Q: What does RPBE//rev-vdW-DF2 give for the elementary step Si2H6_ad → 2 SiH3_ad on Mo(110) with a F precoverage of 7.1 × 10¹⁴ atoms/cm² (slab area 1.12 × 10⁻¹⁴ cm² per cell) (remark: the layer rearranges into a higher form than its reference, and a lower one may exist; an adsorbed state may be short-lived; further bonds break past the saddle)?
A: The reverse barrier referenced to the products adsorbed separately is 0.83 eV.